Calculated properties

[HISS] Fe₅Ir (100) [Cmmm], film 4.0 angstroms in thickness: near-Fermi-level density of states (DOS, window half-width ≈ 0.2 eV) = 0.295 states/eV per atom, spin polarisation in the vicinity of the Fermi level = -0.05 %, largest atomic spin magnetic moment = 3.285 μ_B
[vdW-DF-cx] CaCu₂Al, thin (112̄0)-oriented layer, ca. 10 Å thick, outermost aluminum exchanged for tin: near-Fermi-level density of states (DOS, window half-width ≈ 0.2 eV) = 0.437 states/eV per atom
[r²SCAN+SOC] LaHfRh₂ (110) [P4/mmm], film 9.2 angstroms in thickness: near-Fermi-level density of states (DOS, window half-width ≈ 0.2 eV) = 0.634 states/eV per atom
[hybrid DFT (HSE06)] L21 Ni₂CuSb (110), film 4.2 angstroms in thickness: near-Fermi-level density of states (DOS, window half-width ≈ 0.2 eV) = 0.537 states/eV per atom
[DFT-PBEsol] MgIn₂ [Cm]: near-Fermi-level density of states (DOS, window half-width ≈ 0.2 eV) = 0.437 states/eV per atom
[rMS-RPBEl] NaZr₂AsTe₂ [R3̄m]: near-Fermi-level density of states (DOS, window half-width ≈ 0.2 eV) = 0.290 states/eV per atom
[DFT (r2SCAN)] Ag₃Sn₄ (001) [C2/m], film 11.1 angstroms in thickness: near-Fermi-level density of states (DOS, window half-width ≈ 0.2 eV) = 0.333 states/eV per atom
[HISS] Ta₃Mo₄ (0001) [R3̄m], film 19.5 angstroms in thickness: near-Fermi-level density of states (DOS, window half-width ≈ 0.2 eV) = 0.479 states/eV per atom
[r²SCAN+rVV10] YScRuAg [P4mm], (110) surface, 4.7 Å film: near-Fermi-level density of states (DOS, window half-width ≈ 0.2 eV) = 0.675 states/eV per atom
[DFT-PBEsol] CoPt₃Cu₃ (112̄0) [R3m], film 4.0 angstroms in thickness: near-Fermi-level density of states (DOS, window half-width ≈ 0.2 eV) = 1.349 states/eV per atom, spin polarisation in the vicinity of the Fermi level = -35.54 %, largest atomic spin magnetic moment = 1.915 μ_B
[DFT (r2SCAN)] La₆Co₂N (110) [C2/m], film 7.5 angstroms in thickness: near-Fermi-level density of states (DOS, window half-width ≈ 0.2 eV) = 0.965 states/eV per atom
[DFT (LDA)] TiSi [Cmcm]: near-Fermi-level density of states (DOS, window half-width ≈ 0.2 eV) = 0.392 states/eV per atom, average v_F = 3.232 10⁵ m/s
[HISS] La₄ZnAl₂ (101̄1) [R3̄m], film 4.5 angstroms in thickness: near-Fermi-level density of states (DOS, window half-width ≈ 0.2 eV) = 1.077 states/eV per atom
[DFT (r2SCAN)] Hf₂Ni₂Zn₃ (100) [C2/m], film 8.2 angstroms in thickness: near-Fermi-level density of states (DOS, window half-width ≈ 0.2 eV) = 0.699 states/eV per atom
[WC] CrFe₂Al [P4/mmm]: near-Fermi-level density of states (DOS, window half-width ≈ 0.2 eV) = 1.149 states/eV per atom, average v_F = 1.933 10⁵ m/s, largest atomic spin magnetic moment = 0.000 μ_B
[hybrid DFT (HSE06)] HfTi2C3 [I4/mmm]: near-Fermi-level density of states (DOS, window half-width ≈ 0.2 eV) = 0.093 states/eV per atom
[DFT (r2SCAN)] CrAl2, (001) film, about 12 Å thick: near-Fermi-level density of states (DOS, window half-width ≈ 0.2 eV) = 0.439 states/eV per atom, spin polarisation in the vicinity of the Fermi level = 1.85 %, largest atomic spin magnetic moment = 3.558 μ_B
[DFT-PBEsol] ZrMoGe (100) [Pnma], film 7.0 angstroms in thickness: near-Fermi-level density of states (DOS, window half-width ≈ 0.2 eV) = 0.765 states/eV per atom
[r²SCAN+D3(BJ)] CaPd4Ga2Al [R-3m], (10-10) surface, 5.0 Å film (remark: doubtful): near-Fermi-level density of states (DOS, window half-width ≈ 0.2 eV) = 0.370 states/eV per atom
[DFT-PBEsol] Ca₂Pt₂Pd₂P₃ (100) [I4̄m2], film 6.1 angstroms in thickness (remark: doubtful): near-Fermi-level density of states (DOS, window half-width ≈ 0.2 eV) = 0.469 states/eV per atom
[hybrid DFT (HSE06)] TiWB2 [Amm2], (110) surface, 5.5 Å film: near-Fermi-level density of states (DOS, window half-width ≈ 0.2 eV) = 0.325 states/eV per atom
[HSE12] TiRh₅Zn₂ (100) [I4/mmm], film 5.9 angstroms in thickness: near-Fermi-level density of states (DOS, window half-width ≈ 0.2 eV) = 0.604 states/eV per atom
[AM05] Pd₂AgSb (110) [Fm3̄m], film 11.4 angstroms in thickness: near-Fermi-level density of states (DOS, window half-width ≈ 0.2 eV) = 0.517 states/eV per atom
[vdW-DF2] Au₃SnSb₂ (100) [I4/mmm], film 4.0 angstroms in thickness: near-Fermi-level density of states (DOS, window half-width ≈ 0.2 eV) = 0.430 states/eV per atom